r²SCAN predicts that AcPtBi [P6₃mc] has an average volume per atom of 28.7 Å3/atom.